Slack's formula on r2SCAN+rVV10's elastic constants predicts that K3SbS4 (Cmc21) has a lattice thermal conductivity at 300 K by Slack's formula of 0.1 W/(m K).
DFT (r2SCAN) gives Ca3InN3 (P63/m) an electronic permittivity of 6.66, a lowest optical vibration at Γ of 71 cm⁻¹, a highest vibration at Γ, with the longitudinal shift of 621 cm⁻¹, a lowest polar vibration of 168 cm⁻¹ and a static birefringence of 0.272.
Boltzmann equation in r2SCAN+rVV10 gives Mg3MoN4 (magnesium molybdenum nitride) (Pmn21) a share of the lattice thermal conductivity that is tunnelling between modes at 300 K by the Boltzmann equation in r2SCAN of 0.69 %, a ratio of the best direction's lattice thermal conductivity to the worst's at 300 K by the Boltzmann equation in r2SCAN of 1.30, a lattice thermal conductivity in its worst direction at 300 K by the Boltzmann equation in r2SCAN of 33.54 W/(m K), a mean width of the phonons, as a share of their frequency, at 300 K by the Boltzmann equation in r2SCAN of 0.62 % and a mean lattice thermal conductivity in r2SCAN with dispersion forces at 300 K of 39.6 W/(m K).
optB86b-vdW gives Ca2La3N4 (calcium lanthanum nitride) (C2/m) (remark: the magnetic order is undecided) a net moment of 0.07 μB/atom.